DFT results

CsKPdCl₄ [Pmmm] was studied in BEEF-vdW (remark: without LO-TO splitting), where its highest phonon wavenumber at q = 0 (without LO–TO splitting) equals 291 1/cm. NbPd₂ [Immm] was studied in DFT-PBEsol (remark: without LO-TO splitting), where its highest phonon wavenumber at q = 0 (without LO–TO splitting) equals 200 1/cm. Within DFT-HSE06, Al₃B₂As₅ [R3m] (+2.4% biaxial strain in the (10-10) plane) (remark: without LO-TO splitting) is found to have a highest phonon wavenumber at q = 0 (without LO–TO splitting) of 650 1/cm. Within DFT-PBEsol, RbLuS₂ [P6₃/mmc] (on the lattice of RbScS2) (remark: without LO-TO splitting) is found to have a highest phonon wavenumber at q = 0 (without LO–TO splitting) of 311 1/cm. Within DFT-HSE06, LaIrGa₃ [I4mm] (remark: without LO-TO splitting) is found to have a highest phonon wavenumber at q = 0 (without LO–TO splitting) of 231 1/cm. Within DFT-PBEsol, B-ditantalum pentoxide (at 3 GPa) (remark: without LO-TO splitting) is found to have a highest phonon wavenumber at q = 0 (without LO–TO splitting) of 950 1/cm. Within PET-OMAD-S (machine-learned potential), Sc₂O₂Te [P3̄m1] (remark: without LO-TO splitting) is found to have a highest phonon wavenumber at q = 0 (without LO–TO splitting) of 475 1/cm. ordered Sc₀.₅Al₀.₅N [C2/m] was studied in DFT-PBEsol (remark: without LO-TO splitting), where its highest phonon wavenumber at q = 0 (without LO–TO splitting) equals 699 1/cm. Cs₂CdCl₂Br₂ [I4/mmm] was studied in SOGGA (remark: without LO-TO splitting), where its highest phonon wavenumber at q = 0 (without LO–TO splitting) equals 218 1/cm. Within EAM (force field), Ni₄Au [R3̄m] (at 6 GPa) (remark: without LO-TO splitting) is found to have a highest phonon wavenumber at q = 0 (without LO–TO splitting) of 311 1/cm. YNbO4 [I41/amd] (on the lattice of YVO4) was studied in r2SCAN+D3(BJ)-ATM (remark: without LO-TO splitting), where its highest phonon wavenumber at q = 0 (without LO–TO splitting) equals 992 1/cm. As measured, unstrained YNbO4 (M fergusonite (monoclinic), C2/c) has a highest zone-centre phonon of 832 cm⁻¹ (Raman-active modes only, Raman spectroscopy). Cd5Hg2S6Se [Imm2] was studied in DFT-PBEsol (remark: without LO-TO splitting), where its highest phonon wavenumber at q = 0 (without LO–TO splitting) equals 282 1/cm. Al4CO4 [Cmc21] (+2.25% uniaxial strain along [001]) was studied in CHGNet 0.3.0 (machine-learned potential) (remark: without LO-TO splitting), where its highest phonon wavenumber at q = 0 (without LO–TO splitting) equals 804 1/cm. PdNb2Se6 [C2/m] was studied in rVV10 (remark: without LO-TO splitting), where its highest phonon wavenumber at q = 0 (without LO–TO splitting) equals 273 1/cm. Within DFT-PBEsol, ordered Sn₀.₂Si₀.₈ [R3̄m] (remark: without LO-TO splitting) is found to have a highest phonon wavenumber at q = 0 (without LO–TO splitting) of 483 1/cm. Zr₆Cr₃CuIr₂ [Cmmm] was studied in DFT-r2SCAN (remark: without LO-TO splitting), where its highest phonon wavenumber at q = 0 (without LO–TO splitting) equals 227 1/cm. Within DFT-PBEsol, Rb₃GaH₆ [Fm3̄m] (remark: without LO-TO splitting) is found to have a highest phonon wavenumber at q = 0 (without LO–TO splitting) of 1517 1/cm. Within DFT-PBEsol, ScTa3Zr2 [P-62m] (remark: without LO-TO splitting) is found to have a highest phonon wavenumber at q = 0 (without LO–TO splitting) of 239 1/cm. Within PET-OMat-S (machine-learned potential), Sc₂NbGaC [P4/mmm] (remark: without LO-TO splitting) is found to have a highest phonon wavenumber at q = 0 (without LO–TO splitting) of 630 1/cm. Within DFT-HSE06, A15 Cr₃Ge (-3% biaxial strain in the (111) plane) (remark: without LO-TO splitting) is found to have a highest phonon wavenumber at q = 0 (without LO–TO splitting) of 366 1/cm. RhIn₂ [Fm3̄m] was studied in DFT-HSE06 (remark: without LO-TO splitting), where its highest phonon wavenumber at q = 0 (without LO–TO splitting) equals 163 1/cm. Within DFT-HSE06, Pd2Sn3 [P-3m1] (remark: without LO-TO splitting) is found to have a highest phonon wavenumber at q = 0 (without LO–TO splitting) of 146 1/cm. Within vdW-DF3-opt1, As4Se3 [R-3m] (at 1.5 GPa) (remark: without LO-TO splitting) is found to have a highest phonon wavenumber at q = 0 (without LO–TO splitting) of 263 1/cm. Within rVV10, ordered In₀.₃₇₅Ga₀.₆₂₅Se₀.₆₂₅S₀.₃₇₅ [P3m1] (at 2 GPa) (remark: without LO-TO splitting) is found to have a highest phonon wavenumber at q = 0 (without LO–TO splitting) of 307 1/cm. YFeB₂O₆ [R3̄] was studied in DFT-PBEsol (remark: not the ground state; without LO-TO splitting), where its highest phonon wavenumber at q = 0 (without LO–TO splitting) equals 1211 1/cm. Within DFT-PBEsol, AgPtSb [F4̄3m] (remark: without LO-TO splitting) is found to have a highest phonon wavenumber at q = 0 (without LO–TO splitting) of 160 1/cm. Ti₆PdCd [Pm3̄] was studied in DFT-HSE06 (remark: without LO-TO splitting), where its highest phonon wavenumber at q = 0 (without LO–TO splitting) equals 303 1/cm. Within DFT-PBEsol, Ba2ScAlO5 [Imma] (remark: without LO-TO splitting) is found to have a highest phonon wavenumber at q = 0 (without LO–TO splitting) of 831 1/cm. CaMn2P2 [P-3m1] was studied in DFT-HSE06 (remark: doubtful: it relaxed to a cell whose proportions differ from the given one's by over 8%; without LO-TO splitting), where its highest phonon wavenumber at q = 0 (without LO–TO splitting) equals 275 1/cm. HfSe2Cl2 [P-1] was studied in rVV10 (remark: without LO-TO splitting), where its highest phonon wavenumber at q = 0 (without LO–TO splitting) equals 295 1/cm. Within DFT-HSE06, Rh₂PdAl [P4/mmm] (on the lattice of Rh2CuAl) (remark: without LO-TO splitting) is found to have a highest phonon wavenumber at q = 0 (without LO–TO splitting) of 314 1/cm. SrCa₂F₆ [P3̄1m] (-0.8% biaxial strain in the (0001) plane) was studied in DFT-PBEsol (remark: without LO-TO splitting), where its highest phonon wavenumber at q = 0 (without LO–TO splitting) equals 391 1/cm.